At the PBEsol+D4 level, KAlSbH (space group R3m) (+2% biaxial strain in the (0001) plane) (remark: without LO-TO splitting) shows a maximum zone-center phonon frequency (no LO-TO splitting) of 1558 1/cm.
At the HSE06 hybrid DFT level, Zn2SnSiP4 (space group I-4) shows a calculated band gap of 1.96 eV.
According to r2SCAN meta-GGA, YNbO4 (space group I41/amd) has a length of lattice vector a of 7.246 angstrom, a c-axis lattice parameter of 6.661 angstrom, a mass density of 4.668 g/cm3, a mean nearest-neighbour distance of 1.915 angstrom, a distance from oxygen to the closest atom in its first coordination shell of 1.843 angstrom and a largest O–ligand distance in the first coordination shell of 1.843 angstrom. Experimentally, YNbO4 (C2/c) has a density of 5.52 g/cm³.
According to PET-OMAD-S (machine-learned potential), MgPb4Se5 (space group R-3m) (remark: without LO-TO splitting) has a maximum zone-center phonon frequency (no LO-TO splitting) of 229 1/cm.
According to DFT (PBEsol), AlSb (space group P63/mmc) ((0001)-plane biaxial strain: +1%) has a lowest zone-center optical phonon frequency (negative if imaginary) of 106.4 1/cm.
At the DFT (PBEsol) level, AgInSn (space group Pmc21) shows a bulk modulus B0 of 66 GPa.
At the HSE06 hybrid DFT level, PbNa2K2O4 (space group C2/m) shows a heat of formation of -1.19 eV/atom.
According to DFT (PBEsol), TiSe2 (space group Pbcn) (-0.8% biaxial strain in the (001) plane) (remark: doubtful) has an average DOS within approximately ±0.4 eV of the Fermi level of 0.404 states/eV per atom.
According to r2SCAN meta-GGA, Nb3C2 (space group C2/m) has an electron-phonon coupling constant λ of 0.519 and an electronic mean free path at T = 300 K of 3.989 nm.
According to DFT (PBEsol), Al4Y5La (space group P4/mmm) has an elastic stiffness c33 of 65.87 GPa, an elastic stiffness c44 of 56.30 GPa, a Poisson's ratio νH in the Hill approximation of 0.235, a longitudinal wave velocity of the polycrystalline aggregate of 4.609 km/s, a shear sound speed (polycrystalline) of 2.714 km/s and a Debye temperature (elastic) of 307.4 K.
At the r2SCAN meta-GGA level, GaRhIrTi (space group I-4m2) shows a volume of 14.2 Å³ per atom.
At the optB88-vdW level, Ga2AlB2P5 (space group R3m) (at a pressure of 1.5 GPa) shows a calculated band gap of 0.82 eV.